Simulation summary

Compound & System & Method & Remark & Mean length of the stretching bonds [Å] \\
\hline
amorphous SiO2 with a surface OH density of 4.1 nm⁻² & band of the Si-O stretch of O bonded to Hf and Si (mixed with the motion of the slab's own bonds; the lower in wavenumber of 2 such; one mode per cell) at the reacting site before the step O-H* + (O)2Hf(C5H5)(NMe2)* → (O)3Hf(C5H5)* + HNMe2 (earlier: HfCp(NMe2)3 binds at O-H and loses NMe2 as HNMe2, then the grafted group loses NMe2 as HNMe2 to another O-H), 1.5 nm² surface cell & rev-vdW-DF2 & one small patch, and a learned potential made the glass & 1.625 \\